Calculated properties

PBEsol predicts that palladium nickel silicide (PdNiSi₂) (Pmc2₁, orthorhombic) has a volume of 13.2 Å³ per atom. PBE predicts that the (11-20) surface of Ti2PBr (P-6m2) (10.1 Å film) has an average nearest-neighbor distance of 2.494 Å, a film thickness t from the outermost nuclear positions of 9.316 Å and a shortest interatomic distance d_min of 2.392 Å. rigid-ion Morse (force field) gives Ba₂SrZrSn₂O₉ (P3m1, trigonal) a bulk modulus of 162 GPa. LDA predicts that ordered Ga₁.₅Al₁.₅NP₂ (Cm, monoclinic) has a formation energy per atom of -0.49 eV atom⁻¹.